Compound; Symmetry; Case; Functional; Density of states within about 0.4 eV of the Fermi energy [states/eV per atom]
Si2GeSn; P3m1; neutral Ge-on-Si antisite (next to 1 Ge and 3 Si), 36-atom cell; PBE; 0.128